With HSE06 (relaxed in HSE06), we obtain for an O vacancy with one H inside, in amorphous InLaO (cation ratio In:La = 5:1) (site-averaged) (remark: a learned potential made the glass; not checked against measurements; leaves out levels buried in the valence band, so may be too shallow; some of its traps are shallow in r2SCAN, and may ionise in a larger cell) an occupied Kohn–Sham defect level relative to the CBM, q = -1 of -1.01 eV. With HSE06 on r2SCAN geometries, we obtain for a Ga atom (bonded to 4 O; 3.01 Å from the defect) at an O vacancy with one H 2.5 Å away (charge -1; as H on metal; the missing O was bonded to 4 In; the metals nearest to the vacant site are In at 1.9 Å, In at 2.0 Å, In at 2.5 Å, In at 2.7 Å and Ga at 3.6 Å) in amorphous InGaZnO4 of low density (5.53 g/cm³) (remark: such values missed their lab check; a learned potential made the glass; metals trap two of the electrons, and in HSE06 such forms are almost never as stable as charge +1; includes a lasting rearrangement of the glass) a NQCC C_Q for Ga-71 of 12.1 MHz. Calculations on the reactant complex of the gas-phase protolysis TiBr4 + CH3C(O)OH → Ti(CH3C(O)O)Br3 + HBr (singlet) with ωB97X-D3(BJ) yield a Ti–Br distance (bond broken in the reaction) of 2.41 Å, a Mayer bond order of the Ti–Br bond broken in the reaction of 0.96, a H–O distance (bond broken in the reaction) of 0.99 Å, a Mayer bond order of the H–O bond broken in the reaction of 0.89, a separation of the titanium and oxygen atoms between which the reaction forms a bond of 2.14 Å and a Ti-O Mayer bond order (bond formed by the reaction) of 0.32. Calculations on θ-CuAl2 (112)[1-10] STGB with interstitial H (0.83 nm² per solute atom) with DFT (PBEsol) (remark: not checked against measurements; the fracture surfaces are metastable) yield an effect of solute on work of separation, per solute atom, Rice-Wang (positive = cohesion-enhancing, negative = embrittling), ground-state solute site on either fracture surface of -0.70 eV. Calculations on an O atom (bonded to 2 Ga and 1 Zn; 2.55 Å from the defect) at an O vacancy with one H 2.3 Å away (charge -1; as H on metal; the missing O was bonded to 2 Ga and 1 Zn; the metals nearest to the vacant site are Zn at 1.2 Å, Ga at 1.7 Å, Ga at 2.5 Å, Ga at 3.0 Å and Ga at 3.1 Å) in amorphous Ga-Zn oxide (Ga:Zn = 2:1) with HSE06 on r2SCAN geometries (remark: such values missed their lab check; a learned potential made the glass; metals trap two of the electrons) yield a NQCC C_Q for ¹⁷O of 5.38 MHz. With HSE06 on r2SCAN+rVV10 geometries, we obtain for layered hexagonal Al0.75Sc0.25N co-doped with 8.33 cat% Ca and 8.33 cat% Zr, held flat (cell and ions relaxed to zero stress, single Al28Sc12Zr4Ca4N48 SQS cell) (remark: this method missed its lab check) a calculated energy band gap (counting any defect levels) of 2.40 eV. With harmonic transition-state theory on RPBE//rev-vdW-DF2, we obtain for *SiH(CH3)3 → *Si(CH3)3 + *H on CH3*-precovered Ru(0001), 5.9 CH3* nm⁻² (1.02 nm² of surface per periodic cell) (remark: any barrier to entering the layer is left out; may be too fast, as any rise to the separated fragments isn't counted) a log10 of the reactive sticking coefficient at 300 °C, neglecting site blocking by the layer of -15.4. With LAK on r2SCAN geometries, we obtain for a Ga atom (with a share of the trapped electrons; neighbours O at 1.82, 1.92 and 2.02 Å; nearest metal Ga at 2.56 Å; 1.54 Å from the defect) at an O vacancy (charge 0; the missing O was bonded to 3 Ga; nearest metals Ga at 1.5 Å, Ga at 1.8 Å, Ga at 2.4 Å, Ga at 2.9 Å and In at 3.6 Å) in In-Ga-O in the amorphous phase (In:Ga at. ratio 1:5) (remark: such values missed their lab check; a learned potential made the glass) a NQCC C_Q for Ga-71 of -23.2 MHz and an asymmetry parameter η of the electric field gradient tensor of 0.73.